## CH3C(C)CH3* → CH3C(C)CH2* + H* on Rh(111)
optB88-vdW//rev-vdW-DF2 results
remark: the same calculation in rev-vdW-DF2 missed its lab check
activation barrier relative to the adsorbed reactant: 0.80 eV

## gaseous Ir(EtCp)(C2H4)⁺, doublet, cation of: (ethylcyclopentadienyl)(ethylene)iridium
ωB97X-D3(BJ) results
zero-point energy correction: 5.340 eV

## Ca3Ir4Ge4 (I-43m), r2SCAN structure
HSE06 hybrid DFT results
ρ₀ × λ, isotropic constant electron mean free path: 28.0 ×10⁻¹⁶ Ω m²

## parallel-plate capacitor of wurtzite-type Al0.67Sc0.33N(0001) with both Al(111) plates grounded, 8 cation planes thick, ordered alloy with zigzag chains of the rarer cation, fcc Al strained to fit the film, abrupt single-domain model, with 1 N removed and 1 O added for each outermost cation at its top interface, polarized toward the top interface, at the interface that the polarization points away from
r2SCAN+rVV10 results
remark: not checked against measurements; an electrode reconstructed
N(film)–Al(electrode) contacts per unit interface area: 10.9 per nm²
shortest N(film)–Al(electrode) distance: 1.94 Å
average N(film)–Al(electrode) contact distance: 1.97 Å
Sc(film)–Al(electrode) contacts per unit interface area: 14.5 per nm²
shortest Sc(film)–Al(electrode) distance: 2.92 Å
average Sc(film)–Al(electrode) contact distance: 3.21 Å

## amorphous oxide of Ga and Zn in the atomic ratio 1:5, Ga atom (bonded to 4 O at 1.78 to 1.88 Å), non-defective cell, melt-quench realization 1
HSE06 on r2SCAN geometries results
remark: such values missed their lab check; a learned potential made the glass
C_Q (e²qQ/h) of ⁷¹Ga: -21.3 MHz

## amorphous Si3N4 surface with 4.3 NH2 nm⁻² and 4.3 NH nm⁻², reaction [C5H7O2]* + Ru(tmm)(CO)3 → [C5H7O2]Ru(tmm)(CO)2* + CO (Ru(tmm)(CO)3 = tricarbonyl(trimethylenemethane)ruthenium) at a full inhibitor layer of acetylacetone (enol) (bound by Hacac + NH2* → C5H7O2* + NH3; 3.4 per nm²), 1.16 nm² slab cell, gas phase at 10 Pa
transition-state theory on optB88-vdW//r2SCAN+rVV10 results
remark: not checked against measurements; from a constrained structure, not a true saddle; its edge-sharing tetrahedra may be unusually reactive; one patch of a glass that a learned potential made; the slab has a lower form; with estimated vibrations
Arrhenius parameter Ea for the rate constant from the adsorbed state at 250 °C: 1.83 eV
log10(k/s⁻¹) from the adsorbed state at 250 °C: -4.2
log10(k_rev/s⁻¹) at 250 °C: 5.3
log10 of the probability of reaction per gas-surface collision at 250 °C: -16.7

## low-density non-crystalline InGaZnO4 (mass density 5.53 g/cm³), In atom (neighbours O at 2.06, 2.07, 2.13, 2.20 and 2.40 Å; nearest metal Ga at 3.14 Å; 5.38 Å from the defect) at an O vacancy holding one H (charge 0; as H on metal; the missing O was bonded to 1 In, 1 Ga and 2 Zn; nearest metals Ga at 1.9 Å, Zn at 2.0 Å, In at 2.2 Å, Zn at 2.7 Å and Ga at 3.5 Å)
HSE06 on r2SCAN geometries results
remark: not checked against measurements; a learned potential made the glass; it may ionize in a larger cell; this method's Ga and In couplings were 30 to 70% too small in two measured radicals; the isotropic part lacks core polarization; this form is never the stable one in HSE06
A_iso(¹¹⁵In): 158 MHz
smallest-magnitude principal value of the ¹¹⁵In hyperfine tensor: 156 MHz
intermediate-magnitude principal value of the ¹¹⁵In hyperfine tensor: 156 MHz
¹¹⁵In hyperfine coupling tensor principal component (largest in magnitude): 162 MHz

## In-Ga-Zn oxide (amorphous, 2:1:1 metal atomic ratio), Ga atom (bonded to 4 O; 2.90 Å from the defect) at interstitial H (charge -1; as a hydroxyl; nearest metals Zn at 2.4 Å, Ga at 2.9 Å, In at 2.9 Å, In at 2.9 Å and In at 3.0 Å)
r2SCAN meta-GGA results
remark: such values missed their lab check; a learned potential made the glass; it may ionize in a larger cell; metals trap two of the electrons, and in HSE06 such forms are almost never as stable as charge +1
C_Q (e²qQ/h) of ⁷¹Ga: -16.8 MHz
electric-field-gradient (EFG) asymmetry η: 0.59

## α′-Ag3In (Pm-3m), r2SCAN structure
DFT (PBEsol) results
ballistic conductance per unit area across the (001) plane: 0.791 ×10¹⁵ S/m²
ballistic conductance per unit area across the (110) plane: 0.841 ×10¹⁵ S/m²
ballistic conductance per unit area across the (111) plane: 0.825 ×10¹⁵ S/m²

## monoclinic HfO2, Bi_Hf defect, M_tot = 1 μ_B at q = 0, M_tot = 0 μ_B at q = -1
HSE06 hybrid DFT results
remark: one charge is never the lowest (negative U)
mass-weighted displacement ΔQ between charge states 0 and -1: 1.42 amu^½ Å
largest atomic displacement between the 0 and -1 charge states: 0.12 Å

## a (001) superlattice of rutile TiO2 and ZrO2, 2 and 1 cation planes in turn, stress-free, space group C2/c
r2SCAN+rVV10 results
remark: not checked against measurements; the rutile cell can't hold a distortion that may lower it; its symmetry isn't settled
O character of the VBM: 0.99
CBM Ti fraction: 0.94

## CH3C(CH2)OH* → CH3C(CH)OH* + H* on Ru(0001)
r2SCAN+rVV10//rev-vdW-DF2 results
remark: the same calculation in rev-vdW-DF2 missed its lab check
activation barrier relative to the adsorbed reactant: 0.22 eV
energy of the activated complex relative to the reactant in the gas phase: -1.65 eV